DFT results

ZnInGaO4 (indium gallium zinc oxide) (R3m, rhombohedral), Fe_Ga, ordered supercell, q = 0, 5 unpaired spins by r2SCAN meta-GGA -> smallest eigenvalue of the on-site force-constant matrix of Fe 15.1 eV/Å², middle eigenvalue of the on-site force-constant matrix of Fe 19.5 eV/Å², on-site spring constant k_max of iron in the direction of greatest stiffness 19.5 eV/Å²